Calculated properties

Q: What does HSE give for holes trapped by the film itself in amorphous Te33.33O66.67 (mean over sites) (remark: this method failed its lab check; a learned potential made the glass)?
A: The transition level above valence band (+2/+1) is 1.60 eV, the transition level below conduction band (+2/+1) is 2.32 eV, the transition level above valence band (+1/0) is 0.71 eV, the transition level below conduction band (+1/0) is 3.21 eV, the transition level above valence band (+2/0) is 1.16 eV and the transition level below conduction band (+2/0) is 2.77 eV.

Q: What does r2SCAN with HSE06's shift give for amorphous Zr68La32 oxynitride with 29% N (remark: a learned potential made the glass)?
A: The calculated Tauc gap is 3.416 eV and the refractive index at 633 nm is 2.362.